Calculated properties

phenol adsorbed on bare monoclinic ZrO2(-111), coverage 0.75 per nm², reacted: split into C6H5O (on Zr) and H (on O), 1 O-H bond opened by rev-vdW-DF2//r²SCAN+rVV10 (remark: other products may be lower) => adsorption energy of the reacted state relative to the gas-phase molecule (negative if exothermic) -1.91 eV
bulk crystalline LiF (Fm-3m), etch reaction LiF(s) + N2H4(g) → LiF(N2H4)(g) by r²SCAN+rVV10 => overall reaction energy per removed atom 1.97 eV
the gas-phase abstraction B(CH3)3 + Cl → B(CH2)(CH3)2 + HCl by ωB97X-D3(BJ) => S(TS) − S(separated reactants) at 298 K and 1 bar on the doublet spin surface -107.4 J/(mol K), zero-point vibrational energy contribution to the enthalpy of activation from separated reactants along the doublet path -16.3 kJ mol⁻¹
the reaction SiH3SiH2SiH2* → SiH3SiH2* + SiH2* on Si-terminated Mo5Si3(110) by r²SCAN+rVV10//rev-vdW-DF2 (remark: not checked against measurements; a bond is so stretched that an adsorbate may be little more than its pieces) => reaction energy with each species adsorbed separately -0.38 eV
zircon-type HfSiO4, Si–Si complex (Si_Hf–Si_Hf), charge 0, atom: O with 1 Si at 1.60 Å and 1 Hf at 2.10 Å, 2.7 Å from the defect by HSE06 ΔSCF on r²SCAN geometries (remark: such values missed their lab check) => binding-energy shift of the O 1s photoemission peak from its position in the defect-free material -1.33 eV
rock salt MgO, Ga–H complex (Ga_Mg–H_i), charge +1, spin 1/2, about C4v symmetry, nucleus: H with 1 O at 1.03 Å and 1 Ga at 1.70 Å, part of the defect and with the most spin by DD-PBE0 on HSE06 geometries (remark: this charge is never the stable one) => A_iso(¹H) 47.3 MHz, ¹H anisotropic hyperfine constant b (A∥ = a + 2b) 45.2 MHz, N↑ − N↓ in the atom's Voronoi cell 0.269 electrons
monoclinic HfO2 (P21/c), Ba on Hf's site by HSE06 (remark: a charge may not be stable; a further charge may be stable) => upper limit of the stable charge-state range 2 e
dissociation of adsorbed AlClF into adsorbed AlCl and F on the Al/Ru-terminated RuAl(110) surface by harmonic transition-state theory on optB88-vdW//rev-vdW-DF2 (remark: the same calculation in rev-vdW-DF2 missed its lab check on barriers) => log10 of the forward rate constant in s⁻¹ at 200 °C 6.7, log10 of the forward rate constant in s⁻¹ at 300 °C 7.8, log10 of the forward rate constant in s⁻¹ at 400 °C 8.5, log10(k_rev/s⁻¹) at 300 °C, per site at unit coverages 12.5